Computed values

1. CsRbAlInO4 (P2/m): DFT (PBEsol) (remark: doubtful) hole mass (harmonic mean over directions) 1.235 m_e